Simulation summary

SnPbSeTe (P4/nmm), (100) surface, 8.8 Å film by LAK -> electron affinity 3.63 eV
GaAlS₃ (C2/m, monoclinic), (0 0 1)-oriented surface, 20.3 Å film by HSE06@PBE -> electron affinity 4.58 eV
Sr2MgIn3Ag2 (I4mm) by GGA-PBE (remark: doubtful: it includes the strain energy of another functional's geometry) -> energy of mixing from SrMg2Ag and SrIn2Ag in the P4/mmm structure -8.617 meV/atom
ScInAl₂O₆ (R3, rhombohedral) by HSEsol -> calculated band gap 5.17 eV
AgSc, (110)-oriented film, about 7 Å thick, with Mg for the outermost Sc by GGA-PBEsol -> mean distance to the nearest neighbour 2.819 Å, height between the outermost atoms 4.510 Å, distance from a replaced site to the nearest atom of the rest of the film 2.820 Å
CaH2O2, F substituting for O in a sheet, 12.5% F by HSE06@PBE -> calculated widest gap near the Fermi level 5.543 eV, calculated gap between filled and empty levels 5.543 eV, net spin moment of the cell 1 μB, largest spin moment on one atom 0.262 μB
Ga₂AlAs₃ (Imm2, orthorhombic), iron dopant on a gallium site, 1 in 10 by MACE-MPA-0 (machine-learned potential) -> substitution energy 1.58 eV
In₅Al₃P₂Sb₆ (Pm, monoclinic), nitrogen dopant on a phosphorus site (next to 3 Al and 1 In), 1 in 4 by GGA-PBE (remark: doubtful: it includes the strain energy of another functional's geometry) -> substitution energy 1.09 eV
thortveitite-type Mg2As2O7 (C2/m), (110) surface, 15.3 Å film by HSE06@PBE -> ionization energy 9.02 eV
MgZnSiGeO₆ (R3, rhombohedral) by GGA-PBE -> formation energy -2.11 eV per atom
AgCuSn (I4/mmm, tetragonal), (1 0 0)-oriented surface, 4.1 Å film by LDA -> work function 4.45 eV
CdHg₄ZnSe₆ (Cm, monoclinic), (0 1 0)-oriented surface, 6.4 Å film by GGA-PBEsol -> electron affinity 4.46 eV
Si₂CGe (Cm, monoclinic), bismuth dopant on a germanium site (site 3 of 4), 1 in 8 by GGA-PBE -> lattice constant a 13.58 Å, lattice constant b 3.377 Å, lattice constant c 12.31 Å, mean distance from the doped site to its 4 nearest neighbours 2.711 Å, change in volume per atom 1.325 %
L12 Pd₃Au, neutral palladium vacancy, 32-atom cell by r²SCAN (remark: doubtful) -> density of states within about 0.4 eV of the Fermi level 1.092 states/eV per atom
1T-VTe₂ (P-3m1, trigonal), 2D sheet, 3 layers by PBE+D3(BJ) -> cleavage energy 0.66 J/m²
ferroelectric orthorhombic HfO₂, (1 0 0)-oriented surface, 5.3 Å film by HSE06@PBE -> electron affinity 2.62 eV; vs observed: HfO2 (phase not stated): electron affinity 2.7 eV
TaSi₅C₆ (P3m1, trigonal), gallium dopant on a silicon site (site 4 of 5), 1 in 20 by GGA-PBEsol -> lattice constant a 3.130 Å, lattice constant c 15.63 Å, mean distance from the doped site to its 4 nearest neighbours 1.996 Å, change in volume per atom 0.780 %
TiRuNiAl (P4mm, tetragonal), (1 1 0)-oriented surface, 4.3 Å film by r²SCAN (remark: doubtful: it includes the strain energy of another functional's geometry) -> surface energy 2.08 J/m²
ThAgPO (P4/nmm) by r²SCAN -> formation energy -2.07 eV per atom
Hf₂TiN₃ (Immm, orthorhombic) by GGA-PBEsol -> formation energy -1.96 eV per atom
ZnAg₃ (P6₃/mmc, hexagonal), (0001)-oriented surface, 9.3 Å film by GGA-PBEsol -> work function 4.72 eV
PdPt (P4/nmm, tetragonal), (1 0 0)-oriented surface, 5.5 Å film by r²SCAN (remark: doubtful: it includes the strain energy of another functional's geometry) -> surface energy 1.95 J/m²
SiO₂ (Pna2₁, orthorhombic), (0 1 0)-oriented surface, 7.1 Å film by GGA-PBEsol -> electron affinity 4.40 eV; vs observed: SiO2 (amorphous): electron affinity 0.9 eV (298 K)
HgZnSSe (R3m, rhombohedral), neutral mercury vacancy, 28-atom cell, from the pure elements by MS2 (remark: doubtful: it includes the strain energy of another functional's geometry) -> formation energy 1.18 eV